Computed values

Calculations on Heusler InAg2Sc with r²SCAN yield an electrons per atom (filled shells, In 5p) of 2.9 and a band centre from the Fermi level (filled shells, In 5p) of -2.77 eV. Calculations on C6H20Cl4N4 [C2/m] with r2SCAN+rVV10 yield an electrons per atom (filled shells, C 2p) of 2.8, a band centre from the valence band top (filled shells, C 2p) of -5.00 eV, an electrons per atom (filled shells, H 1s) of 0.5, a band centre from the valence band top (filled shells, H 1s) of -6.17 eV, an electrons per atom (filled shells, N 2p) of 3.9 and a band centre from the valence band top (filled shells, N 2p) of -7.35 eV.